gaseous CMe, name: methylcarbon
functional: ωB97X-D3(BJ)
Hirshfeld partial charge on the central carbon atom: -0.10 e
Hirshfeld charge of the methyl ligand: 0.10 e
Hirshfeld spin population on the central C atom: 0.82
Hirshfeld spin population ρ<sub>s</sub>(CH₃): 0.18